[HSE06+BSE] MgGa2GeN4 in I-42m, using the MgAl2GeN4 cell parameters: index of refraction n at a wavelength of 589 nm accounting for electron-hole attraction = 2.292
[HSE06+BSE] wurtzite-derived Zn2PN3, +2% uniaxial deformation along [100]: index of refraction n at a wavelength of 589 nm accounting for electron-hole attraction = 2.356
[HSE06+BSE] BN in F-43m, +2.25% shear strain between [110] and [001]: index of refraction n at a wavelength of 589 nm accounting for electron-hole attraction = 2.249 [expt.: unstrained BN (cubic, F-43m): refractive index 2.097 (at 712.5 nm, 300 K)]
[HSE06+BSE] BeGa2SiN4 in I-42m, using the BeAl2SiN4 cell parameters: index of refraction n at a wavelength of 589 nm accounting for electron-hole attraction = 2.263
[HSE06+BSE] Ba2H3Br in P-3m1, using the Ba2H3I cell parameters: index of refraction n at a wavelength of 589 nm accounting for electron-hole attraction = 2.256
[HSE06+BSE] KInS2 in R3m, using the TlInS2 cell parameters: index of refraction n at a wavelength of 589 nm accounting for electron-hole attraction = 2.582
[HSE06+BSE] LaCuS2 in P3m1, at 2 gigapascals: index of refraction n at a wavelength of 589 nm accounting for electron-hole attraction = 3.257
[HSE06+BSE] KAlO2 in Pna21, on the lattice of AgAlO2: index of refraction n at a wavelength of 589 nm accounting for electron-hole attraction = 1.696 [expt.: unstrained KAlO2 (cubic, Fd-3m): refractive index 1.603 (single crystal, at 589 nm)]